Computed values

compound & case & functional & remark & result \\
\hline
V_O near the SiO₂/Si(111) interface & at a depth of 5.6 Å in amorphous SiO₂ from interface 2, 2-fold coordinated by Si & HISS & one site in one model; a metastable level in HSE06; the same calculation in HSE06 missed its lab check & transition level above valence band of Si (+2/+1) 0.04 eV \\
V_N near the Si₄O₅N₂/Si(001) interface & at a depth of 1.0 Å in amorphous Si₄O₅N₂ from interface 2, 3-fold coordinated by Si & DFT-HSE06 & one site in one model; one charge is only metastable; the defect moves or rebonds away from this site; this method missed its lab check & transition level above valence band of Si (0/-1) 1.26 eV; transition level below conduction band of Si (0/-1) -0.13 eV; transition level above valence band of amorphous Si4O5N2 (0/-1) 3.50 eV; transition level below conduction band of amorphous Si4O5N2 (0/-1) 2.50 eV \\
an N vacancy near the interface of Si3N4 on Si(001) & 3.2 Å into the amorphous Si3N4 from interface 1, at a site bonded to 3 Si & DFT-r2SCAN & one site in one model; a metastable level in HSE06; the defect moves or rebonds away from this site; the same calculation in HSE06 missed its lab check & transition level above valence band of Si (0/-1) 0.27 eV \\
V_O near an interface of HfO₂/SiO₂/Si(110) & in a-HfO₂, 0.9 Å from interface 2, the first SiO₂–HfO₂ interface, 3-fold Hf-coordinated site & HISS & one site in one model; a metastable level in HSE06; a lower structure may be missing; the same calculation in HSE06 missed its lab check & transition level above valence band of Si (+2/+1) 1.05 eV \\